{"compound": "CdSnGeZnO₄", "space_group": "Pm", "system": "+4.5% shear strain between [010] and [001]", "method": "r2SCAN+D3(BJ)", "remark": "doubtful", "ε(0)": 18.6}
{"compound": "3R-YCuO₂", "system": "+2% uniaxial strain along [11-20], other dimensions held", "method": "r2SCAN+D3(BJ)", "ε(0)": 10.6}
{"compound": "Al₆WO₁₂", "space_group": "R3̄", "system": "at 4 GPa", "method": "GGA-PBEsol", "ε(0)": 19.7}
{"compound": "CsPbO₆I", "space_group": "P312", "system": "at 5 GPa", "method": "GGA-PBEsol", "ε(0)": 8.4}
{"compound": "orthorhombic perovskite lanthanum scandium oxide", "system": "+0.8% biaxial strain in the (001) plane", "method": "GGA-PBEsol", "ε(0)": 32.1, "experimental value": "unstrained LaScO3 (Pnma): static permittivity = 30 (298 K)"}
{"compound": "Na₂AsPS₄", "space_group": "P1", "method": "GGA-PBEsol", "ε(0)": 8.5}
{"compound": "Ag₂SiS₃", "space_group": "Cc", "method": "GGA-PBEsol", "remark": "doubtful", "ε(0)": 10.1}
{"compound": "Tl₂CaGeS₄", "space_group": "I4̄2m", "method": "GGA-PBEsol", "remark": "doubtful", "ε(0)": 25.5}
{"compound": "Na₂YBiTe₃Se", "space_group": "Pm", "method": "GGA-PBEsol", "ε(0)": 22.2}
{"compound": "MgSnBr₆", "space_group": "R3̄", "system": "-3% biaxial strain in the (0001) plane", "method": "r²SCAN", "ε(0)": 10.7}
{"compound": "KLiSn₂Br₆", "space_group": "R3", "method": "GGA-PBEsol", "ε(0)": 38.4}
{"compound": "CsK₄H₅", "space_group": "C2/m", "system": "-1% biaxial strain in the (001) plane", "method": "GGA-PBEsol", "ε(0)": 9.2}
{"compound": "MgZn₄Se₅", "space_group": "I4̄m2", "system": "-4.5% biaxial strain in the (001) plane, other dimensions held", "method": "r²SCAN", "ε(0)": 8.0}
{"compound": "SrMgO₂", "space_group": "P4/nmm", "system": "on the lattice of BaMgO2", "method": "GGA-PBEsol", "ε(0)": 70.0}
{"compound": "Mg₂GaBiO₆", "space_group": "R3", "system": "-3% biaxial strain in the (10-10) plane", "method": "r²SCAN", "ε(0)": 12.3}
{"compound": "monoclinic aluminium niobate", "system": "-1% biaxial strain in the (001) plane", "method": "GGA-PBEsol", "ε(0)": 12.3, "experimental value": "unstrained AlNbO4 (C2/m): static permittivity = 12 (ceramic, microwave frequency)"}